{"compound": "amorphous Ga-Zn oxide (Ga:Zn = 5:1)", "system": "Ga atom (with a share of the trapped electrons; neighbours O at 1.84, 1.89 and 1.92 Å; nearest metal Ga at 2.38 Å; 2.28 Å from the defect) at interstitial H (charge -1; as a hydroxyl; nearest metals Ga at 2.3 Å, Ga at 2.4 Å, Ga at 2.6 Å, Ga at 2.7 Å and Zn at 3.1 Å)", "method": "r2SCAN", "remark": "not checked against measurements; a learned potential made the glass; metals trap two of the electrons; without the cell's charged background, about 0.2 eV higher per unit of positive charge; with the core hole its sign may differ", "initial-state Ga 1s core-level binding energy shift relative to the Ga average in the defect-free film [eV]": -0.27, "ΔEB(Ga 1s, initial state) with respect to the same site in the defect-free cell [eV]": 0.01}
{"compound": "a-InGaZnO (In:Ga:Zn = 2:1:2)", "system": "Ga atom (bonded to 4 O and 1 H; to 4 O without the defect; 1.86 Å from the defect) at an O vacancy with one H 2.9 Å away (charge -1; as H on metal; the missing O was bonded to 2 Ga and 1 Zn; the metals nearest to the vacant site are In at 2.1 Å, In at 2.1 Å, Zn at 2.2 Å, Zn at 3.3 Å and Ga at 3.4 Å)", "method": "r2SCAN", "remark": "not checked against measurements; a learned potential made the glass; it may ionize in a larger cell; metals trap two of the electrons, and in HSE06 such forms are almost never as stable as charge +1; includes a lasting rearrangement of the glass; without the cell's charged background, about 0.2 eV higher per unit of positive charge; with the core hole its sign may differ", "initial-state Ga 1s core-level binding energy shift relative to the Ga average in the defect-free film [eV]": 0.04, "ΔEB(Ga 1s, initial state) with respect to the same site in the defect-free cell [eV]": -0.09}
{"compound": "amorphous In-Ga mixed oxide with a molar In-to-Ga ratio of 1:5", "system": "Ga atom (bonded to 5 O; 3.79 Å from the defect) at an O vacancy (charge +2; the missing O was bonded to 1 In and 2 Ga; nearest metals Ga at 1.9 Å, In at 2.2 Å, Ga at 2.3 Å, Ga at 3.2 Å and Ga at 3.3 Å)", "method": "r2SCAN", "remark": "not checked against measurements; a learned potential made the glass; without the cell's charged background, about 0.2 eV higher per unit of positive charge; with the core hole its sign may differ", "initial-state Ga 1s core-level binding energy shift relative to the Ga average in the defect-free film [eV]": -0.28, "ΔEB(Ga 1s, initial state) with respect to the same site in the defect-free cell [eV]": -0.04}
{"compound": "Ga₂O₃ in the amorphous phase", "system": "Ga atom (neighbours O at 1.83, 1.84 and 1.87 Å; H at 1.53 Å; nearest metal Ga at 3.01 Å; 1.53 Å from the defect) at interstitial H (charge -1; as H on metal; nearest metals Ga at 1.5 Å, Ga at 2.6 Å, Ga at 2.6 Å, Ga at 2.7 Å and Ga at 3.4 Å)", "method": "r2SCAN", "remark": "not checked against measurements; a learned potential made the glass; usually not the lowest form at this charge; without the cell's charged background, about 0.2 eV higher per unit of positive charge; with the core hole its sign may differ", "initial-state Ga 1s core-level binding energy shift relative to the Ga average in the defect-free film [eV]": -0.59, "ΔEB(Ga 1s, initial state) with respect to the same site in the defect-free cell [eV]": -0.48}
{"compound": "InGaZnO₄ quenched into the amorphous state at 3 K ps⁻¹", "system": "Ga atom (bonded to 4 O; 3.53 Å from the defect) at an O vacancy holding one H (charge -1; as H on metal; the missing O was bonded to 2 In and 2 Zn; nearest metals In at 1.7 Å, Zn at 1.9 Å, In at 2.1 Å, Zn at 2.4 Å and Ga at 3.4 Å)", "method": "r2SCAN", "remark": "not checked against measurements; a learned potential made the glass; it may ionize in a larger cell; metals trap two of the electrons, and in HSE06 such forms are almost never as stable as charge +1; without the cell's charged background, about 0.2 eV higher per unit of positive charge; with the core hole its sign may differ", "initial-state Ga 1s core-level binding energy shift relative to the Ga average in the defect-free film [eV]": 0.06, "ΔEB(Ga 1s, initial state) with respect to the same site in the defect-free cell [eV]": 0.32}
{"compound": "a-InGaZnO (In:Ga:Zn = 1:3:2)", "system": "Ga atom (bonded to 5 O; 3.14 Å from the defect) at interstitial H (charge -1; as H on metal; nearest metals In at 1.8 Å, In at 2.3 Å, Ga at 2.4 Å, Ga at 2.7 Å and Ga at 3.1 Å)", "method": "r2SCAN", "remark": "not checked against measurements; a learned potential made the glass; usually not the lowest form at this charge; includes a lasting rearrangement of the glass; without the cell's charged background, about 0.2 eV higher per unit of positive charge; with the core hole its sign may differ", "initial-state Ga 1s core-level binding energy shift relative to the Ga average in the defect-free film [eV]": 0.12, "ΔEB(Ga 1s, initial state) with respect to the same site in the defect-free cell [eV]": 0.01}
{"compound": "amorphous In-Ga mixed oxide with a molar In-to-Ga ratio of 1:2", "system": "Ga atom (bonded to 5 O; 3.23 Å from the defect) at an O vacancy holding one H (charge -1; as H on metal; the missing O was bonded to 1 In and 2 Ga; nearest metals Ga at 1.7 Å, Ga at 1.9 Å, In at 2.2 Å, In at 3.2 Å and Ga at 3.5 Å)", "method": "r2SCAN", "remark": "not checked against measurements; a learned potential made the glass; the structure isn't a minimum in HSE06; metals trap two of the electrons, and in HSE06 such forms are almost never as stable as charge +1; without the cell's charged background, about 0.2 eV higher per unit of positive charge; with the core hole its sign may differ", "initial-state Ga 1s core-level binding energy shift relative to the Ga average in the defect-free film [eV]": 0.17, "ΔEB(Ga 1s, initial state) with respect to the same site in the defect-free cell [eV]": -0.02}
{"compound": "a-InGaZnO (In:Ga:Zn = 1:4:1)", "system": "Ga atom (bonded to 4 O; 2.57 Å from the defect) at interstitial H (charge -1; as a hydroxyl; nearest metals Zn at 2.4 Å, Ga at 2.5 Å, Zn at 2.6 Å, Ga at 2.6 Å and In at 3.1 Å)", "method": "r2SCAN", "remark": "not checked against measurements; a learned potential made the glass; metals trap two of the electrons, and in HSE06 such forms are almost never as stable as charge +1; includes a lasting rearrangement of the glass; without the cell's charged background, about 0.2 eV higher per unit of positive charge; with the core hole its sign may differ", "initial-state Ga 1s core-level binding energy shift relative to the Ga average in the defect-free film [eV]": -0.24, "ΔEB(Ga 1s, initial state) with respect to the same site in the defect-free cell [eV]": 0.22}
{"compound": "a-InGaZnO (In:Ga:Zn = 2:3:1)", "system": "Ga atom (bonded to 4 O; 3.22 Å from the defect) at interstitial H (charge -1; as a hydroxyl; nearest metals Zn at 2.3 Å, Ga at 2.5 Å, In at 2.7 Å, In at 3.0 Å and Ga at 3.1 Å)", "method": "r2SCAN", "remark": "not checked against measurements; a learned potential made the glass; it may ionize in a larger cell; metals trap two of the electrons, and in HSE06 such forms are almost never as stable as charge +1; includes a lasting rearrangement of the glass; without the cell's charged background, about 0.2 eV higher per unit of positive charge; with the core hole its sign may differ", "initial-state Ga 1s core-level binding energy shift relative to the Ga average in the defect-free film [eV]": 0.14, "ΔEB(Ga 1s, initial state) with respect to the same site in the defect-free cell [eV]": 0.09}
{"compound": "a-InGaZnO (In:Ga:Zn = 2:1:3)", "system": "Ga atom (bonded to 4 O; 2.49 Å from the defect) at an O vacancy holding one H (charge -1; as H on metal; the missing O was bonded to 2 In and 2 Zn; nearest metals Zn at 1.7 Å, In at 1.8 Å, Zn at 2.0 Å, In at 2.4 Å and In at 3.5 Å)", "method": "r2SCAN", "remark": "not checked against measurements; a learned potential made the glass; it may ionize in a larger cell; metals trap two of the electrons, and in HSE06 such forms are almost never as stable as charge +1; without the cell's charged background, about 0.2 eV higher per unit of positive charge; with the core hole its sign may differ", "initial-state Ga 1s core-level binding energy shift relative to the Ga average in the defect-free film [eV]": 0.10, "ΔEB(Ga 1s, initial state) with respect to the same site in the defect-free cell [eV]": 0.20}
{"compound": "amorphous In-Ga mixed oxide with a molar In-to-Ga ratio of 1:1", "system": "Ga atom (bonded to 4 O; 3.02 Å from the defect) at an O vacancy (charge +2; the missing O was bonded to 1 In and 2 Ga; nearest metals Ga at 2.1 Å, In at 2.3 Å, Ga at 2.4 Å, Ga at 3.0 Å and In at 3.5 Å)", "method": "r2SCAN", "remark": "not checked against measurements; a learned potential made the glass; without the cell's charged background, about 0.2 eV higher per unit of positive charge; with the core hole its sign may differ", "initial-state Ga 1s core-level binding energy shift relative to the Ga average in the defect-free film [eV]": -0.08, "ΔEB(Ga 1s, initial state) with respect to the same site in the defect-free cell [eV]": 0.01}
{"compound": "amorphous In-Ga mixed oxide with a molar In-to-Ga ratio of 2:1", "system": "Ga atom (bonded to 4 O; 3.19 Å from the defect) at interstitial H (charge -1; as a hydroxyl; nearest metals Ga at 2.4 Å, In at 2.7 Å, In at 2.8 Å, Ga at 2.8 Å and In at 3.0 Å)", "method": "r2SCAN", "remark": "not checked against measurements; a learned potential made the glass; it may ionize in a larger cell; metals trap two of the electrons, and in HSE06 such forms are almost never as stable as charge +1; without the cell's charged background, about 0.2 eV higher per unit of positive charge; with the core hole its sign may differ", "initial-state Ga 1s core-level binding energy shift relative to the Ga average in the defect-free film [eV]": 0.13, "ΔEB(Ga 1s, initial state) with respect to the same site in the defect-free cell [eV]": -0.26}